DFT results

## amorphous HfO₂ surface with an OH density of 6.7 nm⁻², reaction O-H* + RuCp2 → O-Ru(C5H5)* + CpH (RuCp2 = bis(cyclopentadienyl)ruthenium), lateral cell area 1.19 nm², under 10 Pa of gas
transition-state theory on rev-vdW-DF2//r2SCAN+rVV10 results
remark: not checked against measurements; one patch of a glass that a learned potential made
Ea for desorption of the gaseous product (Arrhenius, 250 °C): 1.07 eV
log10 of the rate coefficient for desorption of the gaseous product in s⁻¹ at 250 °C: 7.7

## gaseous SiHMe2, name: hydridodimethylsilicon
binary-encounter-Bethe (BEB) theory on Hartree-Fock orbitals with an ωB97M-V threshold results
remark: not checked against measurements
total EI cross section (50 eV): 9.58 Å²
total EI cross section (70 eV): 9.86 Å²
total EI cross section (100 eV): 9.34 Å²
total EI cross section (200 eV): 7.12 Å²
total EI cross section (500 eV): 4.04 Å²
total EI cross section (1000 eV): 2.42 Å²

## gas-phase reaction Ti(iPr)(OMe)3 → Ti(OMe)3 + iPr
CCSD(T)//PBE0-D3(BJ) results
ΔH_diss(298 K) of the bond: 221.5 kJ mol⁻¹

## β-Ga2O3 [C2/m], Te on O's site, on the O site with 3 Ga neighbours at a mean 1.91 Å, net spin 0 μB at charge +4 and 1 μB at charge +3
hybrid DFT (HSE06) results
remark: the same atoms are lower as another defect; a lower electronic state was found; one charge is never the lowest (negative U); from an extrapolated curve; such values missed their lab check
relaxation energy in charge state +3, from the equilibrium geometry of charge state +4: 1.98 eV

## Ge substituting for one Al atom in the top layer of Al/Co-terminated CoAl(110)
BEEF-vdW on rescaled rev-vdW-DF2 geometries results
remark: the same calculation in rev-vdW-DF2 missed its lab check on pure metals
substitution energy E_sub (Ge on the Al site, elemental solid reference states): -0.05 eV
impurity segregation energy, E(this site) − E(same site type 4.1 Å deep): -0.97 eV

## amorphous form of InGaZnO₄, In atom (bonded to 5 O; to 6 O without the defect; 2.73 Å from the defect) at an O vacancy holding two H (charge +2; as one H on metal and a hydroxyl; the missing O was bonded to 2 In and 1 Zn; nearest metals In at 2.0 Å, In at 2.3 Å, Zn at 2.7 Å, Ga at 3.4 Å and Ga at 3.6 Å)
DFT (r2SCAN) results
remark: not checked against measurements; a learned potential made the glass; the structure isn't a minimum in HSE06; without the cell's charged background, about 0.2 eV higher per unit of positive charge; with the core hole its sign may differ
initial-state contribution to the In 1s binding energy shift from the average over In atoms in the defect-free film: -0.21 eV
defect-induced initial-state shift in the In 1s binding energy of the same atom: -0.14 eV

## amorphous mixed oxide of indium, gallium and zinc in the atomic proportions 2:1:1, In atom (bonded to 6 O; 3.86 Å from the defect) at an O vacancy (charge 0; the missing O was bonded to 1 In and 2 Ga; nearest metals In at 1.5 Å, Ga at 1.7 Å, Ga at 2.8 Å, Zn at 3.2 Å and Zn at 3.3 Å)
HSE06 on r2SCAN geometries results
remark: such values missed their lab check, which had only other elements; a learned potential made the glass
C_Q (e²qQ/h) of ¹¹⁵In: 166 MHz

## Zn impurity at the coincidence interface of (111)-oriented Cu and (0001)-oriented Ru, solute coverage 1 atom per 0.72 nm², 13:12 coincidence cell, 16.1° rotation, Ru strained -2.7% and -2.7%
DFT (r2SCAN) results
remark: this method missed its lab check; an idealized interface, with no sites tried inside the Ru; the conductor would break within itself first
change in ideal work of separation per segregant atom, Rice-Wang thermodynamic model, segregant on the Cu fracture surface (negative if embrittling): -0.10 eV
change in work of separation per unit area (solute on the Cu fracture surface): -0.02 J/m^2

## SiC [P63mc], recoiling Si atom, 4H polytype, on one of the polytype's inequivalent sites, bonded to 4 C, 192-atom cell at 0 K, kicked along [0.83 -1 0.17 -0.06], 51° from pointing at a bonded neighbour, on a line that passes 0.6 Å from the C atom 3.6 Å ahead, one trajectory after a recoil of 51.4 eV
HSE06 on r2SCAN geometries results
remark: not checked against measurements
stored defect energy after relaxation: 10.58 eV

## gas-phase electron-impact dissociative ionization MoSF₂ + e⁻ → F⁺ + MoSF + 2e⁻
r2SCAN-D4//ωB97X-D3(BJ) results
remark: not checked against measurements
thermodynamic threshold (T = 0 K): 22.94 eV

## single H2O inserted into amorphous In-Ga-Zn oxide (5:1:3 cation ratio) as an intact molecule or an OH pair, at a site beside a void where it rests at charge 0 as two hydroxyls, with O bonded to Zn at 2.03 Å, In at 2.22 Å, In at 2.31 Å, and O bonded to In at 2.13 Å, In at 2.16 Å, In at 2.43 Å
HISS results
remark: a learned potential made the glass; not checked against measurements, and a related check on crystals missed; one site in one model
reaction energy for dissociation of the molecule into two hydroxyls: -1.77 eV

## reaction 7/3 Al(CH3)3(g) + TiF4(g) → TiAl(s) + 4/3 AlF3(g) + 7/2 C2H6(g)
RPBE//rev-vdW-DF2 results
remark: this method missed its lab check, putting depositions too far uphill
electronic reaction energy ΔEr: -1.82 eV
ΔrG at 200 °C, pi = 1 bar for every gas: -1.68 eV
ΔrG at 300 °C, pi = 1 bar for every gas: -1.70 eV
ΔrG at 400 °C, pi = 1 bar for every gas: -1.71 eV

## amorphous Al2O3 with 7.2 OH per nm², reaction [C6H6N]* + WF6 → F* + [C6H6N]WF5 at a full inhibitor layer of aniline (bound by aniline + OH* → C6H6N* + H2O; 4.5 per nm²), 1.11 nm² cell
HSE06-D3(BJ)//r2SCAN+rVV10 results
remark: not checked against measurements; one patch of a glass that a learned potential made; the slab has a lower form
overall reaction energy, separated reactants to separated products: 0.75 eV

## the gas-phase dissociative ionization e⁻ + Ca(OH) → Ca⁺ + OH + 2 e⁻
PBE0-D3(BJ)//ωB97X-D3(BJ) results
remark: not checked against measurements
thermodynamic threshold (T = 0 K): 10.10 eV

## cubic Mg₄Rh₇As₆ [No. 229], r2SCAN-optimized geometry
PBEsol + Boltzmann transport with a constant relaxation time results
remark: the same calculation in r2SCAN missed its lab check on Hall coefficients for a constant mean free path
ordinary low-field Hall coefficient RH at 295 K (negative for electrons): 1.93 ×10⁻¹⁰ m³/C

## CoSi₂, open step edge parallel to [112̄] between (111) terraces, CaF2-type, no reconstruction, vicinal (153) with 5.6 Å wide terraces ending in a complete Si-Co-Si trilayer, step one trilayer high, 2nd-lowest-energy edge (PBEsol, mid-range μ), stoichiometric, minimum edge CN = 5 on Si
DFT (PBEsol) results
remark: the same calculation in r2SCAN+rVV10 missed its lab check
E_step per period along the step: 1901 meV
ledge energy per unit length: 292.1 meV/Å

## (1̄11) face of monoclinic-phase ZrO₂ hydroxylated to 2.3 terminal and 2.3 bridging OH nm⁻² with 2.3 coadsorbed H₂O nm⁻², surface O atom (bonded to 4 Zr; 3.2 Å below the surface's top heavy atom; one of 6 alike)
HSE06 ΔSCF on r2SCAN+rVV10 geometries results
remark: its lab check passed, but had no case like this
O 1s core-electron binding energy (CEBE) relative to vacuum after calibration to a single measured line: 534.99 eV
ΔBE(O 1s) vs. the substrate peak: 0.49 eV

## gas-phase reaction AlH2(iPr-amd) → AlH2(CH3) + CH3CH(CH3)NC(CH3)NCHCH3, iPr-amd: N,N'-diisopropylacetamidinate
transition-state theory on PBE0-D3(BJ) with Lindemann falloff results
remark: the same calculation in ωB97M-V missed its lab check on main-group rates; the saddle lies below the separated products; a bond opens before this saddle, over an unknown barrier
lg(k_upper / s⁻¹) at 300 °C, 100 Pa of N₂: -7.4

## amorphous mixed oxide of indium, gallium and zinc in the atomic proportions 3:1:1, O atom (bonded to 3 In and 1 Zn; 2.78 Å from the defect) at interstitial H (charge -1; as H on metal; nearest metals In at 1.9 Å, In at 2.0 Å, In at 2.7 Å, Zn at 2.9 Å and In at 3.2 Å)
LAK on r2SCAN geometries results
remark: such values missed their lab check; a learned potential made the glass; usually not the lowest form at this charge; includes a lasting rearrangement of the glass
¹⁷O quadrupole coupling constant (C_Q): -0.84 MHz

## Na_Ta in a-Ru₅₀Ta₅₀, site-averaged
RPBE on r2SCAN geometries results
remark: not checked against measurements; a learned potential made the glass; only 2 sites gave a value
substitution energy relative to bulk Na and bulk Ta: 2.70 eV

## ZrO₂ in the monoclinic P21/c phase, Ga substituting on 3.12% of cation sites and F on 1.56% of anion sites, fully relaxed, single Zr₃₁GaO₆₃F SQS
DFT (PBEsol) results
remark: not checked against measurements
ΔE relative to the polar Pca2_1 phase: -50.4 meV per formula unit

## clean Cu(111) surface, reaction [C6H8]H* + RuO4 → [C6H8]ORuO2(OH)* at a full inhibitor layer of 1-hexyne (bound by BuCCH → C6H9* + ½ H2; 6.1 per nm²), lateral cell area 1.48 nm², under 10 Pa of gas
transition-state theory on r2SCAN+rVV10 results
remark: not checked against measurements; an unconfirmed saddle; each molecule is taken to wait as the bound ion; the adsorbed precursor is ionized, so this holds only at about one per cell; with estimated vibrations
lg(A/s⁻¹) for the forward reaction of the adsorbed reactant, T = 250 °C: 12.3
log10[k(250 °C)/s⁻¹] for the adsorbed precursor state reacting: 0.1

## the reaction Al(CH3)Cl* → AlCl* + CH3* on Mo(111)
rev-vdW-DF2 results
remark: this method puts whole depositions too far uphill
surface reaction energy ΔE, each adsorbate in its own cell: -0.04 eV

## tetragonal (P42/nmc) ZrO2 with Gd on 12.5% of the cation sites and Ta on 12.5% of the cation sites, stress-free, one quasi-random Zr24Gd4Ta4O64 cell
DFT (r2SCAN) results
remark: the same calculation in r2SCAN+rVV10 missed its lab check
εr^S (static, mean): 40.2
smallest eigenvalue of the static εr tensor at zero strain change: 23.9
intermediate principal value of the clamped static dielectric tensor: 48.2
maximum principal static dielectric constant, strain-clamped: 48.5